Crystal & Case & Functional & Remark & Result \\
\hline
InGaZnO4 (amorphous) & O atom (bonded to 1 In and 3 Zn; 3.43 Å from the defect) at an O vacancy (charge +2; the missing O was bonded to 3 In and 1 Zn; nearest metals In at 2.2 Å, Zn at 2.3 Å, In at 2.4 Å, In at 2.6 Å and Ga at 3.1 Å) & LAK on r²SCAN geometries & such values missed their lab check; a learned potential made the glass & ¹⁷O NMR quadrupolar coupling parameter C_Q -1.36 MHz \\
amorphous In-Ga mixed oxide with a molar In-to-Ga ratio of 1:1 & O atom (bonded to 1 In and 2 Ga; 2.63 Å from the defect) at an O vacancy holding one H (charge +1; as H on metal; the missing O was bonded to 1 In and 3 Ga; nearest metals Ga at 1.8 Å, In at 2.0 Å, Ga at 2.5 Å, Ga at 2.7 Å and Ga at 3.0 Å) & HSE06 on r²SCAN geometries & such values missed their lab check; a learned potential made the glass & ¹⁷O NMR quadrupolar coupling parameter C_Q 5.38 MHz \\
amorphous In-Ga-Zn oxide (In:Ga:Zn = 2:1:1) & O atom (bonded to 1 In, 1 Ga and 2 Zn; 3.45 Å from the defect) at an O vacancy holding one H (charge +1; as H on metal; the missing O was bonded to 3 In and 1 Zn; nearest metals In at 1.9 Å, In at 2.5 Å, Zn at 2.6 Å, In at 2.7 Å and In at 3.3 Å) & r2SCAN & such values missed their lab check; a learned potential made the glass; includes a lasting rearrangement of the glass & ¹⁷O NMR quadrupolar coupling parameter C_Q 3.72 MHz; EFG asymmetry parameter η 0.72 \\
amorphous In-Ga-Zn oxide (In:Ga:Zn = 2:3:1) & O atom (bonded to 2 In, 1 Ga and 1 Zn at 1.86 to 2.25 Å), defect-free, quenched sample 2 & HSE06 on r²SCAN geometries & such values missed their lab check; a learned potential made the glass & ¹⁷O NMR quadrupolar coupling parameter C_Q 3.38 MHz \\
amorphous In-Ga-Zn-O (In:Ga:Zn = 1:1:4) & O atom (bonded to 1 In, 1 Ga and 1 Zn; 3.44 Å from the defect) at an O vacancy (charge 0; the missing O was bonded to 1 In and 3 Zn; nearest metals Zn at 1.5 Å, Zn at 1.7 Å, Zn at 1.8 Å, In at 2.3 Å and Zn at 3.3 Å) & r2SCAN & such values missed their lab check; a learned potential made the glass & ¹⁷O NMR quadrupolar coupling parameter C_Q 5.24 MHz; EFG asymmetry parameter η 0.45 \\
amorphous In-Ga-Zn-O (In:Ga:Zn = 1:2:1) & O atom (bonded to 2 Ga and 1 Zn; 3.56 Å from the defect) at interstitial H (charge -1; as a hydroxyl; nearest metals Ga at 2.5 Å, Ga at 2.6 Å, Ga at 2.9 Å, Ga at 3.0 Å and Zn at 3.2 Å) & LAK on r²SCAN geometries & such values missed their lab check; a learned potential made the glass; metals trap two of the electrons, and in HSE06 such forms are almost never as stable as charge +1 & ¹⁷O NMR quadrupolar coupling parameter C_Q 4.76 MHz \\
amorphous In-Ga-Zn-O (In:Ga:Zn = 1:1:2) & O atom (bonded to 1 In and 3 Zn; 3.39 Å from the defect) at an O vacancy (charge 0; the missing O was bonded to 1 Ga and 3 Zn; nearest metals Ga at 1.4 Å, Zn at 1.7 Å, Zn at 2.0 Å, Zn at 2.2 Å and In at 2.9 Å) & r2SCAN & such values missed their lab check; a learned potential made the glass & ¹⁷O NMR quadrupolar coupling parameter C_Q -2.80 MHz; EFG asymmetry parameter η 0.05 \\
amorphous In-Ga-Zn-O (In:Ga:Zn = 2:1:2) & O atom (of a hydroxyl; neighbours Zn at 1.96 Å (which has 3 O), Ga at 1.96 Å (5 O), Zn at 2.24 Å (5 O); H at 1.004 Å; 1.0 Å from the defect) at interstitial H (charge -1; as a hydroxyl; nearest metals Ga at 2.4 Å, Zn at 2.4 Å, Zn at 2.6 Å, Zn at 2.7 Å and Zn at 2.9 Å) & r2SCAN & such values missed their lab check; a learned potential made the glass; metals trap two of the electrons, and in HSE06 such forms are almost never as stable as charge +1; includes a lasting rearrangement of the glass; the sign means little, as η is near 1 & ¹⁷O NMR quadrupolar coupling parameter C_Q -4.39 MHz; EFG asymmetry parameter η 0.98 \\
amorphous In-Zn mixed oxide with a molar In-to-Zn ratio of 1:1 & O atom (bonded to 2 In and 1 Zn; to 2 In and 2 Zn without the defect; 2.67 Å from the defect) at an O vacancy holding one H (charge +1; as H on metal; the missing O was bonded to 1 In and 3 Zn; nearest metals Zn at 1.9 Å, In at 1.9 Å, Zn at 2.1 Å, Zn at 2.6 Å and Zn at 3.3 Å) & LAK on r²SCAN geometries & such values missed their lab check; a learned potential made the glass & ¹⁷O NMR quadrupolar coupling parameter C_Q 3.86 MHz \\
amorphous In-Ga-Zn-O (In:Ga:Zn = 3:1:2) & O atom (bonded to 2 In and 1 Zn at 1.93 to 2.14 Å), defect-free, quenched sample 3 & r²SCAN with semicore states & such values missed their lab check; a learned potential made the glass & ¹⁷O NMR quadrupolar coupling parameter C_Q 2.91 MHz \\
amorphous In-Zn mixed oxide with a molar In-to-Zn ratio of 1:3 & O atom (bonded to 4 Zn at 1.98 to 2.09 Å), defect-free, quenched sample 1 & r2SCAN & such values missed their lab check; a learned potential made the glass; the sign means little, as η is near 1 & ¹⁷O NMR quadrupolar coupling parameter C_Q -1.65 MHz; EFG asymmetry parameter η 0.94 \\
Ga2O3 (amorphous) & O atom (bonded to 3 Ga; 3.68 Å from the defect) at interstitial H (charge +1; as a hydroxyl; nearest metals Ga at 2.4 Å, Ga at 2.5 Å, Ga at 3.0 Å, Ga at 3.3 Å and Ga at 3.4 Å) & LAK on r²SCAN geometries & such values missed their lab check; a learned potential made the glass & ¹⁷O NMR quadrupolar coupling parameter C_Q 5.12 MHz \\
amorphous In-Ga-Zn oxide (In:Ga:Zn = 4:1:1) & O atom (bonded to 3 In at 2.05 to 2.08 Å), defect-free, quenched sample 1 & HSE06 on r²SCAN geometries & such values missed their lab check; a learned potential made the glass & ¹⁷O NMR quadrupolar coupling parameter C_Q 6.79 MHz \\
amorphous In-Ga-Zn oxide (In:Ga:Zn = 10:1:1) & O atom (bonded to 4 In; to 3 In without the defect; 2.72 Å from the defect) at an O vacancy holding two H (charge +2; as one H on metal and a hydroxyl; the missing O was bonded to 3 In and 1 Zn; nearest metals In at 1.9 Å, In at 2.3 Å, Zn at 2.6 Å, In at 2.8 Å and In at 3.4 Å) & HSE06 on r²SCAN geometries & such values missed their lab check; a learned potential made the glass & ¹⁷O NMR quadrupolar coupling parameter C_Q -2.37 MHz \\
amorphous Ga-Zn mixed oxide with a molar Ga-to-Zn ratio of 2:1 & O atom (bonded to 2 Ga and 1 Zn; 3.99 Å from the defect) at interstitial H (charge -1; as a hydroxyl; nearest metals Ga at 2.4 Å, Ga at 2.4 Å, Ga at 2.5 Å, Ga at 2.5 Å and Ga at 2.6 Å) & HSE06 on r²SCAN geometries & such values missed their lab check; a learned potential made the glass; metals trap two of the electrons, and in HSE06 such forms are almost never as stable as charge +1 & ¹⁷O NMR quadrupolar coupling parameter C_Q 5.18 MHz \\
amorphous In-Ga-Zn oxide (In:Ga:Zn = 5:1:6) & O atom (bonded to 3 In and 1 Zn; 3.15 Å from the defect) at an O vacancy holding one H (charge +1; as H on metal; the missing O was bonded to 1 In and 3 Zn; nearest metals Zn at 1.8 Å, In at 2.1 Å, Zn at 2.4 Å, Zn at 2.4 Å and In at 3.6 Å) & LAK on r²SCAN geometries & such values missed their lab check; a learned potential made the glass & ¹⁷O NMR quadrupolar coupling parameter C_Q 2.43 MHz \\